r²SCAN+rVV10 run on a free-standing (110) film of 8 cation layers cut from rutile (P42/mnm) TiO2, bare (remark: not checked against measurements; these methods wrongly put other TiO2 phases below rutile) finished: formation energy from the bulk rutile polymorph (P42/mnm) = 132.3 meV per cation